First-principles data

With r2SCAN, of the electrons alone, at long wavelengths, we obtain for monoclinic SiPN3 (space group P2_1) a refractive index n of 1.987 and a n_max − n_min of 0.117. Calculations on triclinic ZnNi9O10 (space group P-1) with HSE06, of the electrons alone, at long wavelengths yield a refractive index n of 2.239 and a n_max − n_min of 0.005. Calculations on MgSO4 (space group Pnma) with r2SCAN, of the electrons alone, at long wavelengths yield a refractive index n of 1.572 and a n_max − n_min of 0.005. Experiment gives MgSO4 (phase not stated) a refractive index of 1.56 (293 K). With r2SCAN, of the electrons alone, at long wavelengths, we obtain for phenakite (Be2SiO4) a refractive index n of 1.656 and a n_max − n_min of 0.014. In experiments on Be2SiO4 (R-3), the refractive index is 1.66 (phenakite, at 589 nm, mean index) and the size of the birefringence is 0.016 (phenakite, single crystal, at 589 nm). Calculations on KSi2O4(OH) (space group C2/m) with r2SCAN, of the electrons alone, at long wavelengths yield a refractive index n of 1.505 and a n_max − n_min of 0.048. As measured, KSi2O4(OH) (orthorhombic) has a refractive index of 1.53 (anisotropic crystal).